DFT results

wurtzite Al0.67Sc0.33N with substitutional Ca on 6.25% of cations, charge-compensated by N vacancies on 2.08% of the N sublattice, stress-free, one quasi-random Al29Sc16Ca3N47 cell, single domain / DFT-PBEsol (remark: not checked against measurements) / elastic stiffness constant C11 247 GPa / elastic stiffness constant C12 133 GPa / elastic stiffness constant C13 121 GPa / elastic stiffness constant C33 179 GPa / elastic stiffness constant C44 88 GPa
hydrogen interstitial defect in amorphous In-Ga-Zn oxide of metal composition In:Ga:Zn = 2:1:2, 161-atom sample no. 6 / DFT-HSE06 (remark: a learned potential made the glass; not checked against measurements; the RPA puts such levels lower in energy) / charge transition level ε(+1/-1) below the CBM using the lowest-energy site of each charge state (-1 state restricted to the hydride) -1.05 eV / energy separation EC − ET for the +1/-1 transition between the lowest-energy sites of the two charge states -0.48 eV
monoclinic HfO2 (P21/c), interstitial O, charge -2, C1 symmetry, atom: the defect's O, with 3 Hf and 4 O as neighbours / DFT-r2SCAN / largest eigenvalue of the on-site force-constant matrix (all other atoms held fixed) 22.2 eV/Å² / intermediate principal value of the onsite force-constant tensor Φii (all other atoms clamped) 17.6 eV/Å² / on-site IFC (softest axis, other atoms fixed) 7.07 eV/Å²
reaction Cu(hfac)* → Cu* + hfac* on Cu(111), hfac: hexafluoroacetylacetonate / rev-vdW-DF2 (remark: this method puts whole depositions too far uphill) / reaction energy with each species adsorbed separately 0.62 eV
bare Cu(111) versus methylated amorphous SiO2 (a model of SiOCH), with 2.8 Si-CH3 and 1.4 OH per nm², initial uptake of bis(ethylcyclopentadienyl)ruthenium after the inhibitor pyridine (100 Pa; a layer with a one-molecule gap in each cell wherever it stays), precursor at 10 Pa / transition-state theory on r²SCAN+rVV10 (no better than guessing on published processes) (remark: this method missed its lab check on sticking probabilities; first steps on ideal surfaces, not a film's selectivity; one patch of a glass that a learned potential made; the slab may have a lower form; this approach missed its lab check on selectivity; uptake on Cu(111) is rough; uptake on SiOCH may be too high) / log10 of the relative uptake rate on Cu(111) versus SiOCH at 250 °C 4.2 / log10 of the relative uptake rate on Cu(111) versus SiOCH at 350 °C 12.6
clean W(110) single-crystal surface, ordered monolayer of the thiol C6H6S (R-SH → RS* + ½ H2, R = phenyl), 4.72 molecules per nm², 2 per cell / optB88-vdW on rev-vdW-DF2 geometries (remark: not checked against measurements; noisy by about 0.05 eV) / bare-surface work function Φ0 5.06 eV
amorphous Al2O3 film with Ru(0001) top and bottom electrodes / DFT-PBEsol (remark: one small model of the interface) / electrons gained by the electrode per interface area (QTAIM/Bader) 0.08 per nm²
interstitial B at the Σ9 symmetric tilt grain boundary (221)[1-10] in NiAl (CsCl prototype), one solute atom per 0.74 nm² / RPBE (remark: not checked against measurements; the cut leaves faces that lie above the crystal's plain ones) / Rice-Wang embrittlement energy per solute atom, signed negative for embrittlers and positive for cohesion enhancers, solute at its lowest-energy site on either fracture surface -1.73 eV
Ge, substitutional Ag atom (AgGe), net spin 2 μB at charge -1 and 1 μB at charge -2 / DFT-HSE06 (remark: the spin is unsure; such values missed their lab check) / emission FWHM at 0 K for electron capture in charge state -1 0.07 eV / emission FWHM at 0 K for hole capture in charge state -2 0.05 eV
monoclinic InGaZnO4 (P2/m), F interstitial (F_i), Ga and Zn ordered in rows, charge -1 / DFT-r2SCAN (remark: such values missed their lab check) / ΔEB(O 1s) relative to the perfect crystal (initial state, mean of 3 atoms 4.9 Å from the defect centre) -0.53 eV
gas-phase dissociative ionization e⁻ + Hf(NHMe)(OMe)3 → Hf(OMe)3⁺ + NHMe + 2 e⁻ / B2GP-PLYP-D3(BJ)//ωB97X-D3(BJ) (remark: not checked against measurements) / 0 K thermochemical limit for the reaction 10.09 eV
adsorbate-free (111) surface of CoSi2 with Si/Co/Si as its top three atomic layers, N atom (bonded to 2 C and Si, and to Si of the surface; one of 2 alike) of intact adsorbed SiH2(NEt2)2, coverage 0.91 per nm² / r²SCAN ΔSCF on r²SCAN+rVV10 geometries (remark: not checked against measurements; partly dissociated, with a bond stretched by over 18%; at best metastable, as a reacted form is lower) / core-level N 1s binding-energy shift (relative to N bonded to 2 C and Si in gaseous SiH2(NEt2)2, after adding the adsorbate-free surface's work function) 0.17 eV / initial-state part of the N 1s shift (relative to N bonded to 2 C and Si in gaseous SiH2(NEt2)2, after adding the adsorbate-free surface's work function) 2.64 eV / final-state (screening) part of the N 1s shift (relative to N bonded to 2 C and Si in gaseous SiH2(NEt2)2, after adding the adsorbate-free surface's work function) -2.47 eV